{"compound": "RhAlIn (In content 26.7%)", "space_group": "Pm-3m", "system": "statistically disordered mixed crystal", "method": "DFT (r2SCAN)", "volume [Å³/atom]": 14.1}
{"compound": "Ni2FeO4", "space_group": "Fd-3m", "method": "r²SCAN+U", "volume [Å³/atom]": 10.1}
{"compound": "Ta3Te4", "space_group": "C2/m", "method": "DFT (r2SCAN)", "volume [Å³/atom]": 24.1}
{"compound": "TiV7O12", "space_group": "P1", "method": "r²SCAN+U", "volume [Å³/atom]": 10.2}
{"compound": "Hf3Te2", "space_group": "I4/mmm", "method": "r²SCAN+rVV10", "volume [Å³/atom]": 24.8}
{"compound": "Sn4P3", "space_group": "R-3m", "method": "DFT (r2SCAN)", "volume [Å³/atom]": 23.3}
{"compound": "Mn0.25Co0.75Sn2", "space_group": "I4/mcm", "system": "statistically disordered mixed crystal", "method": "DFT (r2SCAN)", "volume [Å³/atom]": 18.9}
{"compound": "Ni0.5Mn0.5O", "space_group": "Fm-3m", "system": "statistically disordered mixed crystal", "method": "r²SCAN+U", "volume [Å³/atom]": 10.0}
{"compound": "PdTe5", "space_group": "P2/m", "method": "r²SCAN+rVV10", "volume [Å³/atom]": 28.6}
{"compound": "Pm2GeCl2", "space_group": "R-3m", "method": "r²SCAN+rVV10", "volume [Å³/atom]": 28.2}
{"compound": "(Fe0.75Ni0.25)2MnAl", "space_group": "I4/mmm", "system": "statistically disordered mixed crystal", "method": "DFT (r2SCAN)", "volume [Å³/atom]": 12.6}
{"compound": "Mo(Te0.9335O0.0665)2", "space_group": "P6_3/mmc", "system": "statistically disordered mixed crystal", "method": "r²SCAN+rVV10", "remark": "The cell didn't keep the structure that is given, since its atoms moved up to 0.9 Å from their sites, so its values are those of a distorted form", "volume [Å³/atom]": 25.1}
{"compound": "MgTe0.896Se0.104", "space_group": "P63mc", "system": "random alloy", "method": "r²SCAN+rVV10", "volume [Å³/atom]": 32.6}
{"compound": "LuNi0.5Fe0.5O3", "space_group": "Pnma", "system": "statistically disordered mixed crystal", "method": "r²SCAN+U", "volume [Å³/atom]": 10.7}
{"compound": "Ta2.25Zr0.75AlC2", "space_group": "P6_3/mmc", "system": "statistically disordered mixed crystal", "method": "DFT (r2SCAN)", "volume [Å³/atom]": 13.8}
{"compound": "CaCdSn2Se4", "space_group": "P2/m", "method": "r²SCAN+rVV10", "volume [Å³/atom]": 25.8}